r2SCAN on HSE06 geometries gives P_Al in wurtzite AlN (charge -3, spin 1/2, about C1 symmetry, nucleus: Al with 4 N at 1.86 to 1.96 Å and 1 P at 2.43 Å, 2.43 Å from the atom with the most spin) (remark: this charge is never the stable one; the isotropic part lacks core polarization) a ²⁷Al isotropic hyperfine coupling constant of 34.6 MHz and a ²⁷Al dipolar hyperfine coupling b (A∥ = a_iso + 2b) of 9.01 MHz.
PBEsol on HSE06 geometries gives Sb_Al in alpha-Al2O3 (space group R-3c) (charge -3, spin 1/2, about C1 symmetry, nucleus: Al with 6 O at 1.86 to 2.06 Å, 2.75 Å from the atom with the most spin) (remark: this charge is never the stable one; the isotropic part lacks core polarization) a ²⁷Al isotropic hyperfine coupling constant of 122 MHz and a ²⁷Al dipolar hyperfine coupling b (A∥ = a_iso + 2b) of 7.93 MHz.
PBEsol on HSE06 geometries gives the Al_Si-Co_i complex in diamond cubic Si (space group Fd-3m) (charge 0, spin 1, about C3v symmetry, nucleus: Al with 4 Si at 2.38 to 2.47 Å and 1 Co at 2.42 Å, part of the defect, 2.42 Å from the atom with the most spin) (remark: the isotropic part lacks core polarization) a ²⁷Al isotropic hyperfine coupling constant of 2.81 MHz and a ²⁷Al dipolar hyperfine coupling b (A∥ = a_iso + 2b) of -3.48 MHz.
DD-PBE0 on HSE06 geometries gives Al on Si's site next to C on Si's site in alpha-quartz SiO2 (space group P3221) (charge 0, spin 1/2, about C1 symmetry, nucleus: Al with 4 O at 1.70 to 1.84 Å, part of the defect, 3.62 Å from the atom with the most spin) (remark: the isotropic part lacks core polarization) a ²⁷Al isotropic hyperfine coupling constant of -0.18 MHz and a ²⁷Al dipolar hyperfine coupling b (A∥ = a_iso + 2b) of 0.45 MHz.
DFT-HSE06 gives Al_Ge in rutile GeO2 (space group P42/mnm) (charge 0, spin 1/2, about Cs symmetry, nucleus: Al with 6 O at 1.83 to 1.97 Å, part of the defect, 1.97 Å from the atom with the most spin) (remark: the isotropic part lacks core polarization) a ²⁷Al isotropic hyperfine coupling constant of -14.2 MHz and a ²⁷Al dipolar hyperfine coupling b (A∥ = a_iso + 2b) of 0.94 MHz.